formula  space group  case  theory  theoretical smallest direct gap [eV]
rhombohedral ordered Ca2NCl0.5I0.5  R-3m, No. 166  -1.2% (11-20) biaxial strain  DFT-r2SCAN  2.723
Be3Cd5S8  R3m  -  HSE12s+SOC  2.677
trigonal ordered BeCdS1.5Se0.5  P3m1, No. 156  -  GW (G0W0 from r2SCAN)  2.298
tetragonal AuCu2Se4V  P-42m, No. 111  -  r2SCANh  1.712
KGeSb  R3m  -  r2SCAN+D3(BJ)  0.612
triclinic AsCuO4Pb  P-1, No. 2  -  r2SCAN+SOC  2.123
monoclinic O2Sr  C2/c, No. 15  under 2.5 GPa  vdW-DF  3.060
NbS2Cl2  C2/m  -  rVV10  1.314